DFT results

Crystal & Space group & System & Theory & Remark & Result \\
\hline
cubic SrTiO3 (Pm-3m) with Ta on 6.25% of the Ti sites (1.0×10²¹ cm⁻³) & - & periodic array of neutral dopants, at the undoped r2SCAN lattice, no spin-orbit coupling & HSE06 on r2SCAN geometries & not checked against measurements; forms that distort the whole host were lower & doping shift ΔEv of the lowest-energy component of the split VB edge -0.183 eV; spectral weight of the lowest VBM-derived level 10 %; doping-induced shift of the second-lowest VBM-derived level -0.066 eV; spectral weight w of the second-lowest-lying state split from the VB edge 89 % \\
otherwise H-terminated 3C-SiC(001)-(2×1) surface & - & reaction SiH2Cl2(g) → SiHCl2* + H* (dissociative adsorption) at the two atoms of one dimer (bare Si and bare Si), 1.52 nm² cell & r2SCAN+rVV10 & this method missed its lab check on barriers; a barrierless path may exist & Ea (relative to the adsorbed state) 0.13 eV; TS energy vs. separated reactants -0.40 eV; reverse barrier height Eb,rev 2.74 eV; overall energy barrier (largest rise from any state to a later one) 0.13 eV \\
diamond (C) & - & substitutional Tc impurity, charge +1, spin 1, about Td symmetry, nucleus: C with 4 C at 1.52 to 1.55 Å, 3.93 Å from the atom with the most spin, mean of 12 alike & HSE06 & - & isotropic ¹³C hyperfine coupling constant 1.10 MHz; anisotropic ¹³C HFC A_aniso (A∥ = A_iso + 2A_aniso) 0.45 MHz; Voronoi spin population of the atom 0.003 electrons; spin-up minus spin-down p occupation in the atom's PAW sphere 0.002 electrons \\
α-cristobalite SiO2(101) with 4.9 single silanols per nm² & - & band of the bend of OH bonded to Ge (the higher in wavenumber of 2 such; one mode per cell) at the reacting site after the step Ge-O-H* + Hf(NMe2)4 → Ge-O-Hf(NMe2)3* + HNMe2 (earlier: GeCl4 binds at O-H and loses Cl as HCl, then H2O replaces the grafted group's Cl with OH, releasing HCl (three times)), 1.6 nm² cell & r2SCAN+rVV10 & not checked against measurements; the product may have lower forms & out-of-plane IR intensity per cell 6.0 km/mol \\
Si3N4 capped with SiO2 & - & O atom (bonded to 2 Si at 1.61 to 1.62 Å with an angle of 130°; 4.6 Å from the defect's centre; 1.6 Å into the amorphous SiO2 from the interface) at an O vacancy (charge 0; 0.2 Å into the amorphous SiO2 from the interface) in a stack & r2SCAN ΔSCF on HSE06 geometries & atoms' shifts narrowly missed their lab check; one small model of the interface & ΔEB(O 1s) relative to the same atom in the defect-free system -0.07 eV \\
clean β-Si3N4(0001) surface & - & C atom (in C3H7O; bonded to 3 H and C; one of 2 alike) of reacted AlMe2(OiPr) (split into Al (on N), 2 × CH3 (on Si) and C3H7O (on Si)), coverage 0.67 per nm² & HSE06 ΔSCF on r2SCAN+rVV10 geometries & not checked against measurements; the surface is metastable, as it has a lower form; other products may be lower & C 1s CLS (zero at C attached to 3 H and C in gas-phase Me2AlOiPr) -0.47 eV \\
HfSiO4 & #141 & interstitial He (He_i) diffusion, path: the lowest for long-range travel along one line, charge 0 & HSE06 & not checked against measurements & minimum eigenvalue of ΔPij = Pij(saddle) − ⟨Pij(ground state)⟩, averaged over orientations, P being the elastic dipole tensor (positive for expansion) -1.0 eV; intermediate principal value of the saddle-point elastic dipole tensor relative to the orientation-averaged ground state (positive = expansive) -0.1 eV; maximum eigenvalue of the elastic dipole difference P_saddle − ⟨Pgs⟩, with ⟨ ⟩ the average over orientations (positive = expansive) 2.0 eV \\
hydrogen interstitial defect in amorphous In-W-Zn oxide of metal composition In:W:Zn = 3:1:2 & - & 155-atom sample no. 1, Fermi level at the conduction band minimum, against ½H2 & HSE06 (relaxed in HSE06) & a learned potential made the glass; the activation energy is too high, to judge by measurements on In-Ga-Zn oxides & E_f + Em (lowest formation energy, long-range migration barrier), q = +1 0.61 eV \\
gas-phase ion-pair formation e⁻ + CoCp(chd) → Co(chd)⁺ + Cp⁻ + e⁻ & - & chd: 1,3-cyclohexadiene & ωB97M-V//ωB97X-D3(BJ) & not checked against measurements & thermodynamic threshold (T = 0 K) 7.94 eV \\
polar tetragonal (P4mm) BaTiO3(001) slab between the (001) faces of two short-circuited platinum electrodes & - & 17 cation planes thick, ending in BaO, fcc Pt strained to fit the film, abrupt single-domain model, with Ca in place of all the outermost cations at its top interface, polarized away from the top interface, at the interface that the polarization points away from & r2SCAN+rVV10 & not checked against measurements & interface distance d from the film's terminal cations to the electrode's first atomic layer 2.65 angstrom; vertical buckling in the electrode's terminating layer at the interface 0.33 angstrom; areal Bader charge density of the nearer half of the electrode -0.06 e/nm²; average Bader charge per O atom in the film's outermost O layer -1.15 e; maximum O–cation rumpling at the film's termination (positive for O outward) 0.47 angstrom \\
amorphous In-Ga-Zn-O (In:Ga:Zn = 1:1:2) & - & O atom (bonded to 3 In and 1 Zn; 3.74 Å from the defect) at interstitial H (charge -1; as a hydroxyl; nearest metals Ga at 2.3 Å, Ga at 2.4 Å, In at 2.8 Å, In at 2.8 Å and Zn at 2.9 Å) & r2SCAN & such values missed their lab check; a learned potential made the glass; it may ionize in a larger cell; metals trap two of the electrons, and in HSE06 such forms are almost never as stable as charge +1; includes a lasting rearrangement of the glass; the sign means little, as η is near 1 & electric quadrupole coupling constant C_Q of the O-17 nucleus -2.46 MHz; EFG asymmetry parameter η 0.94 \\
single Se atom on free-standing 1L h-BN with a 21.8° 5–7 tilt grain boundary and N–N bonds & - & the relaxed defect's two sides differ, and one is called the upper & RPBE-D3(0) on r2SCAN+rVV10 geometries & r2SCAN+rVV10 missed the one such barrier measured; bonds of the sheet break open; the atom probably desorbs more easily than it passes; partly strain, at r2SCAN+rVV10's lattice constant & barrier for passage through the layer for an atom arriving from above, measured from where it lands 3.67 eV; permeation barrier from below, referenced to the landing site 3.67 eV \\
clean Al(111) surface & - & O atom (bonded to C; one of 2 alike) of intact adsorbed CoCp(CO)2, coverage 0.91 per nm² & r2SCAN+rVV10 & partly dissociated, with a bond stretched by over 18% & interatomic distance between bonded O and C atoms 1.16 angstrom; height z (z = 0 at the top heavy atom of the adsorbate-free surface) 3.1 angstrom \\
TaN & P-62m & Pt migration by the vacancy mechanism, on Ta's site, paired with a vacancy of Ta & RPBE on r2SCAN geometries & not checked against measurements; may not be converged with the cell's size & impurity–vacancy binding energy (positive if attractive) -0.02 eV \\
MoN & Pnma & P trapped at a vacancy of Mo, P next to 3 N, including the vacancy's formation, P taken from P2 gas, removed Mo referred to the pure element & PBEsol on rescaled r2SCAN geometries & not checked against measurements; the defect's cell may have distorted, which slightly raises its energy & solution energy E_sol excluding zero-point energy 2.44 eV; solution energy including r2SCAN zero-point energy 2.48 eV \\
reaction CH3* → CH2* + H* on Si-terminated tetragonal WSi2(112) precovered with 4.8 CH3 per nm² & - & 1.24 nm² cell & harmonic transition-state theory on r2SCAN+rVV10//rev-vdW-DF2 & the same calculation in rev-vdW-DF2 missed its lab check on clean surfaces' barriers; the surface itself rearranges & log10 of the forward rate coefficient in s⁻¹ at 200 °C 9.5; log10 of the forward rate coefficient in s⁻¹ at 300 °C 10.0; log10 of the forward rate coefficient in s⁻¹ at 400 °C 10.4; base-10 logarithm of the per-site reverse rate constant in s⁻¹ at 300 °C and unit coverages 4.8 \\